When the reaction TiBr4(g) + 3 SiH3N(CH3)2(g) → TiSi(s) + 3 HN(CH3)2(g) + 2 SiBr2(g) + 3 H2(g) is calculated with CCSD(T) with measured sublimation enthalpies and rev-vdW-DF2's formation energy of the solid, the 298 K reaction enthalpy is 3.56 eV.
We ran ωB97M-V/SMD//B3LYP-D4 on the first transition state in the aqueous cleavage of the Si-O bond of Si(CH=CH2)(CH3)2-OSiH3 (a cluster model of a silylated oxide or low-k film) by HF (3 further explicit waters, etchant at 1 mol/L, associative path; at this point: Si-F forms and 2 H transfers) and found that its Wiberg bond index of the Si–O bond to the leaving group is 0.51, its IAO atomic charge at the Si centre is 1.51 e, its leaving O atom charge (IAO) is -1.02 e and its Wiberg bond order (WBO) of the forming silicon–fluorine bond is 0.27.
When the C_O-Mg_Zr associate in monoclinic zirconia (charge +1, spin 1/2, on the O site with 3 Zr at a mean 2.09 Å, about C1 symmetry, nucleus: Zr with 7 O at 2.10 to 2.20 Å, 3.36 Å from the atom with the most spin) is calculated with r2SCAN on HSE06 geometries (remark: this charge is never the stable one; the isotropic part is numerically unsure by about 3 MHz; the isotropic part lacks core polarization; in a test radical the isotropic part was over 25% off the all-electron value), the ⁹¹Zr Fermi contact term A_iso is -8.49 MHz.
When the gas-phase ion-pair formation e⁻ + Cr(CO)5(N2) → Cr(CO)5⁻ + N2⁺ + e⁻ is calculated with B2GP-PLYP-D3(BJ)//ωB97X-D3(BJ) (remark: not checked against measurements; spin-contaminated), the 0 K thermochemical limit for the reaction is 14.87 eV.
When interstitial Fe in α-quartz GeO2 [P3121] is calculated with DD-RSH-CAM (remark: a lower state may be missing; this method missed its lab check on levels), the zero-phonon line for electron capture in charge state +3 is 5.67 eV, the E_rel (e⁻ capture at q = +3) is 1.17 eV, the mean phonon energy ħω for electron capture at q = +3 is 76 meV, the Huang–Rhys factor (lower bound) for electron capture in the +3 charge state is 15.3, the classical barrier for nonradiative electron capture in the +3 charge state is 4.35 eV and the emission peak energy for radiative electron capture in charge state +3 is 4.50 eV.
We ran PBE0-D3(BJ) on r2SCAN+rVV10 geometries on the reaction Si-O + NH3 → Si-NH2 + H-O of one molecule with one Si-O bond in Y2Si2O7 with an amorphous structure (for cleavage of an individual 1.61 Å Si–O bond chosen for a low-lying transition state, target Si bearing 4 O, departing O shared by 1 Si and 2 Y at 88° and 141° to that bond) (remark: not checked against measurements; a learned potential made the glass; other bonds change too; the search is unsure in glasses with a metal) and found that its reactant complex energy with respect to the isolated molecule and the empty glass is -0.80 eV.
When the aqueous cleavage of the Si-N bond of Si(NHSiH3)2F-NHSiH3 (a cluster model of silicon nitride) by H3PO4 with H3O⁺ (3 further explicit waters, etchant at 1 mol/L, its parts already together, an alternative to the lowest path found, associative path) is calculated with ωB97M-V/SMD//B3LYP-D4 (remark: this method missed its lab check; ωB97M-V's Si-N barriers are far below those from measured etch rates), the Gibbs free energy of activation ΔG‡ at 25 °C for the greatest climb from the reactants or any previously reached minimum is 47.7 kJ/mol.
When an O atom (bonded to 1 In and 3 Zn; 3.57 Å from the defect) at interstitial H (charge +1; as a hydroxyl; nearest metals Zn at 2.3 Å, Ga at 2.6 Å, Ga at 2.7 Å, In at 2.9 Å and Zn at 2.9 Å) in amorphous In-Ga-Zn oxide (In:Ga:Zn = 1:1:4) is calculated with HSE06 on r2SCAN geometries (remark: such values missed their lab check; a learned potential made the glass; the sign means little, as η is near 1), the oxygen-17 quadrupolar coupling C_Q is 2.92 MHz.
We ran DFT-r2SCAN on the N_As-Sn_Ga associate in cubic gallium arsenide (global-minimum configuration found for each charge state) (remark: the pair may not be bound) and found that its (+/0) thermodynamic transition level above the valence band edge is 0.73 eV, its pressure coefficient of the energy separation from the VBM up to the (+1/0) level is 18 meV/GPa and its pressure coefficient of the (+1/0) transition level relative to the conduction band, as depth below the CBM is 93 meV/GPa.
When monoclinic (P21/c) Hf0.5Zr0.5O2 with Ba on 6.25% of the cation sites and W on 6.25% of the cation sites (stress-free, one quasi-random Hf14Zr14Ba2W2O64 cell) is calculated with DFT-PBEsol (remark: not checked against measurements), the smallest pseudocubic lattice constant is 5.182 Å, the intermediate pseudocubic lattice parameter is 5.190 Å and the length of the longest pseudocubic cell edge is 5.395 Å.
We ran DFT-HSE06 on N on O's site next to N on O's site in cubic Y2O3 [Ia-3] (in its lowest form at each charge) (remark: depends on the cell's size; an unsure charge correction; not checked against measurements) and found that its relaxation volume in charge state +4 with the Fermi level at the valence band maximum is 15.7 Å³ and its ΔV_rel (q = +4, EF = EC) is 34.3 Å³.
When the second transition state in the aqueous oxidation of the Si-H bond of Si(SiH3)3-H (a cluster model of silicon) by H2O2 (4 further explicit waters, etchant at 1 mol/L, multistep oxidation; at this point: H-O forms, Si-H breaks and O-O breaks) is calculated with ωB97M-V/SMD//B3LYP-D4, the Wiberg bond index of the Si–H bond to the leaving group is 0.70, the IAO atomic charge at the Si centre is 0.32 e and the leaving H atom charge (IAO) is -0.10 e.
When the reaction SiH3* → SiH2* + H* (decomposition of an adsorbed fragment; the group's H moves to a surface C atom that is bonded to its site) at two bonded surface atoms (C-SiH3 and bare C) on diamond(110) otherwise covered with H (periodic cell with a 1.07 nm² cross section) is calculated with r2SCAN+rVV10 (remark: the reference surface relaxed to a lower form), the length of the newly formed H–C bond in the product is 1.10 Å.
When V_Si on Si-terminated C11b WSi2(112) (surface atoms displaced to the lowest-energy structure found in the as-cut cell) is calculated with r2SCAN + transition-state theory with r2SCAN vibrations (remark: this method missed its lab check on pure metals' adatoms; may depend on the cell's size; this form of the face wouldn't be stable in equilibrium; may not be converged with the cell's size), the log₁₀ δD (surface mass transport, cm³/s, 100 °C, along [11-1], stoichiometric) is -35.9, the log₁₀ δD (surface mass transport, cm³/s, 300 °C, along [11-1], stoichiometric) is -26.6 and the log₁₀ δD (surface mass transport, cm³/s, 400 °C, along [11-1], stoichiometric) is -24.1.
When gaseous Si(SiCl3)Cl (name: chloro(trichlorosilyl)silicon) is calculated with binary-encounter-Bethe (BEB) theory on Hartree-Fock orbitals with an ωB97M-V threshold (remark: this method missed its lab check), the maximum total electron-impact ionization cross section is 17.8 Å².
We ran rev-vdW-DF2 on the band of the bend of CH bonded to C and Si (the higher in wavenumber of 2 such; one mode per cell) at the reacting site after the step C2H2(g) → C2H2* (at the two atoms of one dimer (bare Si and bare Si)) on otherwise H-terminated Si(001)-2×1 (lateral cell size 2.4 nm²) (remark: not checked against measurements; the product may have lower forms) and found that its infrared intensity per cell for polarization perpendicular to the surface is 0.0 km/mol.